Simulation summary

## TiAu2 in No. 139, point defect Hf_{Ti}, on 1 of 9 sublattice sites
BLYP results
density of states within about 0.4 eV of the Fermi energy: 0.665 states/eV per atom
spin polarization ratio near the Fermi energy: 30.56 %
net spin magnetization integrated over the cell: 3.69 μB
largest local spin magnetic moment μ_spin: 0.465 μB

## CaRh3Sn2 in No. 183, point defect La_{Ca}, on 1 of 6 sublattice sites
r2SCAN results
density of states within about 0.4 eV of the Fermi energy: 0.456 states/eV per atom

## Hf3P in No. 82, point defect Ti_{Hf} (14-fold site), 8.33% Ti substitution
r2SCAN results
density of states within about 0.4 eV of the Fermi energy: 0.635 states/eV per atom

## Hf3GaC in Cmcm
SCAN+rVV10 results
density of states within about 0.4 eV of the Fermi energy: 0.529 states/eV per atom

## Ti2VAu in No. 123, point defect Ni_{Au}, on 1 of 8 sublattice sites
r2SCAN results
density of states within about 0.4 eV of the Fermi energy: 1.114 states/eV per atom

## LiIrBi2O6 in No. 146, point defect V_{O}[0] (next to 1 Ir), supercell size: 30 atoms
HSE06 results
density of states within about 0.4 eV of the Fermi energy: 0.293 states/eV per atom

## Sc8Ir4ZnIn in No. 12
LDA results
density of states within about 0.4 eV of the Fermi energy: 0.681 states/eV per atom

## MnCo2Ge in P4/mmm, Si substituting for Ge, 25% Si
MVS results
density of states within about 0.4 eV of the Fermi energy: 0.668 states/eV per atom
spin polarization ratio near the Fermi energy: -16.23 %
net spin magnetization integrated over the cell: 21.29 μB
largest local spin magnetic moment μ_spin: 3.302 μB

## In2CrTeO8 in No. 65, point defect Br_{O} (next to 1 Cr), on 1 of 16 sublattice sites
PBEsol results
density of states within about 0.4 eV of the Fermi energy: 0.196 states/eV per atom
spin polarization ratio near the Fermi energy: 91.23 %
net spin magnetization integrated over the cell: 4.986 μB
largest local spin magnetic moment μ_spin: 2.072 μB

## TaNb14Rh in P4/mmm
HSE12s results
density of states within about 0.4 eV of the Fermi energy: 1.003 states/eV per atom

## CaYPd5Ge2 in No. 123, point defect Al_{Ge}, on 1 of 8 sublattice sites
r2SCAN+SOC results
density of states within about 0.4 eV of the Fermi energy: 0.461 states/eV per atom

## MgSc2In in No. 63, point defect Sc_{In}[0], supercell size: 32 atoms
PBEsol results
density of states within about 0.4 eV of the Fermi energy: 0.968 states/eV per atom

## ZrIr2Zn in No. 225, point defect Pd_{Ir}, on 1 of 16 sublattice sites
mBEEF results
density of states within about 0.4 eV of the Fermi energy: 0.305 states/eV per atom

## PuAl3 in No. 166, point defect In_{Al} (site 1 of 2), 11.1% In substitution
PBEsol results
remark: not the ground state
density of states within about 0.4 eV of the Fermi energy: 1.708 states/eV per atom
spin polarization ratio near the Fermi energy: 73.05 %
net spin magnetization integrated over the cell: 16.38 μB
largest local spin magnetic moment μ_spin: 4.876 μB

## RuPt4Pd3 in No. 139, point defect C_{i}[0], supercell size: 32 atoms
HSE06 results
density of states within about 0.4 eV of the Fermi energy: 0.963 states/eV per atom

## ScB4 in No. 127, point defect Nb_{Sc}, on 1 of 8 sublattice sites
r2SCAN+D3(BJ)-ATM results
density of states within about 0.4 eV of the Fermi energy: 0.143 states/eV per atom

## CaAg2ZnF8 in No. 12
r2SCAN results
density of states within about 0.4 eV of the Fermi energy: 0.408 states/eV per atom

## SrCaCuGe2Si in No. 69, point defect Ca_{Sr}[0], supercell size: 24 atoms
PBEsol results
density of states within about 0.4 eV of the Fermi energy: 0.258 states/eV per atom

## 1T-platinum ditelluride, point defect Ca_{Pt}, on 1 of 18 sublattice sites
r2SCAN results
density of states within about 0.4 eV of the Fermi energy: 0.320 states/eV per atom

## SnMoSe4 in No. 8, point defect V_{Mo}[0], supercell size: 36 atoms
HSE06 results
density of states within about 0.4 eV of the Fermi energy: 0.202 states/eV per atom

## Ta3VCr7Al in No. 156, point defect Vac_{Ta}[0] (next to 1 Al, 12 Cr and 3 Ta), supercell size: 36 atoms
PBEsol results
density of states within about 0.4 eV of the Fermi energy: 0.920 states/eV per atom

## Sr3ZnN in No. 166
r2SCAN results
density of states within about 0.4 eV of the Fermi energy: 0.708 states/eV per atom

## Ca3Mg4La in No. 123, point defect Ca_{i}[0], supercell size: 32 atoms
HSE06 results
density of states within about 0.4 eV of the Fermi energy: 0.680 states/eV per atom

## CoNiB in No. 43
HSE03 results
density of states within about 0.4 eV of the Fermi energy: 0.464 states/eV per atom

## aluminum diboride (AlB2) in No. 191, point defect Cr_{Al}, 4.17% Cr substitution
PBEsol results
density of states within about 0.4 eV of the Fermi energy: 0.140 states/eV per atom

## A15 Cr3Rh in No. 223
AM05 results
density of states within about 0.4 eV of the Fermi energy: 1.421 states/eV per atom

## Mg2Sc6C in No. 225, point defect B_{C}, on 1 of 4 sublattice sites
TM results
density of states within about 0.4 eV of the Fermi energy: 1.091 states/eV per atom

## Zr3Nb5C4N4 in No. 1, point defect V_{N}[0] (site 1 of 4), supercell size: 32 atoms
r2SCAN+SOC results
density of states within about 0.4 eV of the Fermi energy: 0.324 states/eV per atom

## PtSnNb2S8, sheet
r2SCAN+SOC results
density of states within about 0.4 eV of the Fermi energy: 0.309 states/eV per atom

## V4TiNbGa4 in No. 83
PBEsol results
density of states within about 0.4 eV of the Fermi energy: 0.719 states/eV per atom
highest zone-center phonon frequency of the computed cell: 349.4 cm⁻¹
enthalpy of mixing ΔH_mix from the P4/mbm end members V2NbGa2 and V2TiGa2: -2.589 meV atom⁻¹

## Ti3AlN2 in P63/mmc, neutral N vacancy, 48-atom cell
HSE06 results
density of states within about 0.4 eV of the Fermi energy: 0.348 states/eV per atom

## Hf3Ta2Ga3 in No. 193
r2SCAN+SOC results
density of states within about 0.4 eV of the Fermi energy: 0.505 states/eV per atom